the Ir(111)/Pca2_1-Hf₀.₅Zr₀.₅O₂(111)/Ir(111) junction in short circuit (6 cation planes thick, ordered alloy, fcc Ir strained to fit the film, abrupt single-domain model, polarization counted from cubic fluorite, polarized from bottom to top, with one O vacancy in the outermost layer at the top interface, one per 45 Å², neutral cell) was studied in r2SCAN+rVV10 (remark: not checked against measurements), where its uncorrected energy cost of creating a vacancy, taking O₂ at 0 K as the reference state equals 3.41 eV, its electron donation from the defect to the bottom electrode (BE) atoms by Bader partitioning equals -0.01 and its net electrons gained by the top electrode's host atoms from the defect (QTAIM) equals 0.92. a wurtzite Al₀.₆₇Sc₀.₃₃N(0001) capacitor with short-circuited Ir(111) electrodes (8 cation planes thick, ordered alloy with zigzag chains of the rarer cation, fcc Ir strained to fit the film, abrupt single-domain model, polarized from bottom to top, with one N vacancy in the outermost layer at the bottom interface, one per 55 Å², neutral cell) was studied in PBEsol with a finer k-mesh on r2SCAN+rVV10 geometries (remark: not checked against measurements), where its uncorrected energy cost of creating a vacancy, taking N₂ at 0 K as the reference state equals 1.56 eV. Within PBEsol with a finer k-mesh on r2SCAN+rVV10 geometries, the Pt(111)/Pca2_1-Hf₀.₅Zr₀.₅O₂(111)/Pt(111) junction in short circuit (6 cation planes thick, ordered alloy, fcc Pt strained to fit the film, abrupt single-domain model, polarization counted from cubic fluorite, polarized from bottom to top, with one O vacancy just under cation plane 3 from the bottom (by its place in the cubic fluorite), on a site that is fourfold in the bulk, one per 45 Å², neutral cell) (remark: not checked against measurements; an electrode reconstructed; includes a local reversal of the film's polarization; includes a change in the film far from the defect; includes a slide or shear of the stack; includes the electrode's rearranging) is found to have an uncorrected energy cost of creating a vacancy, taking O₂ at 0 K as the reference state of 3.63 eV. a shorted capacitor of wurtzite Al0.67Sc0.33N (0001) between Pt(111) electrodes (8 cation planes thick, ordered alloy with zigzag chains of the rarer cation, fcc Pt strained to fit the film, abrupt single-domain model, polarized from bottom to top, with one N vacancy in the outermost layer at the top interface, one per 55 Å², neutral cell) was studied in r2SCAN+rVV10 (remark: not checked against measurements), where its uncorrected energy cost of creating a vacancy, taking N₂ at 0 K as the reference state equals 2.13 eV, its electron donation from the defect to the bottom electrode (BE) atoms by Bader partitioning equals 0.08 and its net electrons gained by the top electrode's host atoms from the defect (QTAIM) equals 1.48. Within PBEsol with a finer k-mesh on r2SCAN+rVV10 geometries, an orthorhombic (Pca2_1) ZrO₂(111) ferroelectric capacitor with Ru(0001) electrodes at zero bias (6 cation planes thick, hcp Ru strained to fit the film, abrupt single-domain model, polarization counted from cubic fluorite, polarized from bottom to top, with one O vacancy just under cation plane 6 from the bottom (by its place in the cubic fluorite), on a site that is fourfold in the bulk, one per 46 Å², neutral cell) (remark: not checked against measurements; includes a slide or shear of the stack; includes the electrode's rearranging) is found to have an uncorrected energy cost of creating a vacancy, taking O₂ at 0 K as the reference state of 5.11 eV. Within LDA on r2SCAN+rVV10 geometries, a shorted capacitor of wurtzite Al0.67Sc0.33N (0001) between Al(111) electrodes (8 cation planes thick, ordered alloy with zigzag chains of the rarer cation, fcc Al strained to fit the film, abrupt single-domain model, polarized from bottom to top, with one N vacancy in the layer of cation plane 5 from the bottom, one per 55 Å², neutral cell) (remark: not checked against measurements; an electrode reconstructed) is found to have an uncorrected energy cost of creating a vacancy, taking N₂ at 0 K as the reference state of 4.86 eV. a wurtzite AlN(0001) thin film sandwiched between CoAl(110) electrodes under short-circuit conditions (8 cation planes thick, CsCl-type CoAl strained to fit the film, abrupt single-domain model, polarized from bottom to top, with one N vacancy in the outermost layer at the bottom interface, one per 42 Å², neutral cell) was studied in spin-polarized r2SCAN+rVV10 on geometries relaxed without spin (remark: not checked against measurements), where its uncorrected energy cost of creating a vacancy, taking N₂ at 0 K as the reference state equals 3.12 eV.